Simulation summary

When Nd₃TaO₇ in No. 20 is calculated with r2SCAN meta-GGA, the average phonon frequency of the Nd atoms is 140 cm-1, the average phonon frequency of the Ta atoms is 174 cm-1 and the average phonon frequency of the O atoms is 407 cm-1.

When CuZnPdO₄ in No. 74 is calculated with r2SCAN meta-GGA, the average phonon frequency of the Cu atoms is 215 cm-1, the average phonon frequency of the Zn atoms is 177 cm-1, the average phonon frequency of the Pd atoms is 268 cm-1 and the average phonon frequency of the O atoms is 467 cm-1.

When trigonal LaSc₃(BO₃)₄ is calculated with r2SCAN meta-GGA, the average phonon frequency of the La atoms is 118 cm-1, the average phonon frequency of the Sc atoms is 285 cm-1, the average phonon frequency of the B atoms is 894 cm-1 and the average phonon frequency of the O atoms is 488 cm-1.

When ordered AlSb₀.₅As₀.₅ in No. 115 is calculated with r²SCAN+rVV10, the average phonon frequency of the Al atoms is 289 cm-1, the average phonon frequency of the Sb atoms is 127 cm-1 and the average phonon frequency of the As atoms is 166 cm-1.

When SrZr₄(AsO₄)₆ in No. 148 is calculated with r2SCAN meta-GGA, the average phonon frequency of the Sr atoms is 100 cm-1, the average phonon frequency of the Zr atoms is 229 cm-1, the average phonon frequency of the As atoms is 341 cm-1 and the average phonon frequency of the O atoms is 452 cm-1.

We ran r2SCAN meta-GGA on modderite (CoAs) and found that its average phonon frequency of the Co atoms is 196 cm-1 and its average phonon frequency of the As atoms is 195 cm-1.

When KAgNpS₃ in No. 63 is calculated with r2SCAN meta-GGA, the average phonon frequency of the K atoms is 91 cm-1, the average phonon frequency of the Ag atoms is 96 cm-1, the average phonon frequency of the Np atoms is 100 cm-1 and the average phonon frequency of the S atoms is 222 cm-1.

When Sr₃CaPtO₆ in No. 167 is calculated with r2SCAN meta-GGA, the average phonon frequency of the Sr atoms is 144 cm-1, the average phonon frequency of the Ca atoms is 263 cm-1, the average phonon frequency of the Pt atoms is 193 cm-1 and the average phonon frequency of the O atoms is 392 cm-1.

When FeAlO(PO4) in P21/c is calculated with r²SCAN+U, the average phonon frequency of the Fe atoms is 199 cm-1, the average phonon frequency of the Al atoms is 485 cm-1, the average phonon frequency of the P atoms is 653 cm-1 and the average phonon frequency of the O atoms is 521 cm-1.

We ran r²SCAN+rVV10 on AgRh₂F₁₂ in No. 2 and found that its average phonon frequency of the Ag atoms is 133 cm-1, its average phonon frequency of the Rh atoms is 280 cm-1 and its average phonon frequency of the F atoms is 313 cm-1.

We ran r²SCAN+rVV10 on CrVS₄ in No. 187 and found that its average phonon frequency is 279 cm-1, its equivalent Debye temperature for the first phonon frequency moment is 536 K, its width of the widest forbidden frequency range between phonon bands is 0 cm-1, its zero-point energy is 51.9 meV per atom and its specific heat at constant volume at 298 K is 0.551 J g⁻¹ K⁻¹.

When Ag₆MgF₁₂ in No. 148 is calculated with r2SCAN meta-GGA, the average phonon frequency is 198 cm-1, the equivalent Debye temperature for the first phonon frequency moment is 379 K, the width of the widest forbidden frequency range between phonon bands is 26 cm-1, the zero-point energy is 36.7 meV per atom and the specific heat at constant volume at 298 K is 0.480 J g⁻¹ K⁻¹.

When CaPO₃ in No. 14 is calculated with r2SCAN meta-GGA, the average phonon frequency of the Ca atoms is 215 cm-1, the average phonon frequency of the P atoms is 601 cm-1 and the average phonon frequency of the O atoms is 473 cm-1.

When C6H6NO8PrS in P-1 is calculated with r²SCAN+rVV10, the average phonon frequency of the N atoms is 863 cm-1, the average phonon frequency of the H atoms is 1680 cm-1, the average phonon frequency of the Pr atoms is 142 cm-1, the average phonon frequency of the C atoms is 887 cm-1, the average phonon frequency of the O atoms is 488 cm-1 and the average phonon frequency of the S atoms is 684 cm-1.

We ran r2SCAN meta-GGA on MgGeN2 in I-42d and found that its average phonon frequency of the Mg atoms is 338 cm-1, its average phonon frequency of the Ge atoms is 279 cm-1 and its average phonon frequency of the N atoms is 582 cm-1.

When Mn₂Au in No. 139 is calculated with r2SCAN meta-GGA, the average phonon frequency of the Mn atoms is 179 cm-1 and the average phonon frequency of the Au atoms is 92 cm-1.

When AgHg₂InS₄ in No. 121 is calculated with r²SCAN+rVV10, the average phonon frequency is 160 cm-1, the equivalent Debye temperature for the first phonon frequency moment is 307 K, the width of the widest forbidden frequency range between phonon bands is 73 cm-1, the zero-point energy is 29.8 meV per atom and the specific heat at constant volume at 298 K is 0.247 J g⁻¹ K⁻¹.

When Cu₃NbTe₂S₂ in No. 35 is calculated with r2SCAN meta-GGA, the average phonon frequency of the Cu atoms is 129 cm-1, the average phonon frequency of the Nb atoms is 224 cm-1, the average phonon frequency of the Te atoms is 120 cm-1 and the average phonon frequency of the S atoms is 264 cm-1.

When half-Heusler LiZnP is calculated with r2SCAN meta-GGA, the average phonon frequency of the Li atoms is 358 cm-1, the average phonon frequency of the Zn atoms is 138 cm-1 and the average phonon frequency of the P atoms is 272 cm-1.

We ran r2SCAN meta-GGA on Sr2TiRuO6 in I4/m and found that its average phonon frequency is 317 cm-1, its equivalent Debye temperature for the first phonon frequency moment is 609 K, its width of the widest forbidden frequency range between phonon bands is 144 cm-1, its zero-point energy is 59.0 meV per atom and its specific heat at constant volume at 298 K is 0.477 J g⁻¹ K⁻¹.

When Na5NpO6 in C2/m is calculated with r2SCAN meta-GGA, the average phonon frequency of the Na atoms is 207 cm-1, the average phonon frequency of the Np atoms is 177 cm-1 and the average phonon frequency of the O atoms is 378 cm-1.

When Cs₃BiO₃ in No. 198 is calculated with r²SCAN+rVV10, the average phonon frequency of the Cs atoms is 69 cm-1, the average phonon frequency of the Bi atoms is 105 cm-1 and the average phonon frequency of the O atoms is 307 cm-1.

We ran r2SCAN meta-GGA on Co₂MnSn in No. 225 and found that its average phonon frequency of the Co atoms is 207 cm-1, its average phonon frequency of the Mn atoms is 207 cm-1 and its average phonon frequency of the Sn atoms is 165 cm-1.

We ran r2SCAN meta-GGA on Ti₅CuSb₂ in No. 140 and found that its average phonon frequency of the Ti atoms is 200 cm-1, its average phonon frequency of the Cu atoms is 160 cm-1 and its average phonon frequency of the Sb atoms is 142 cm-1.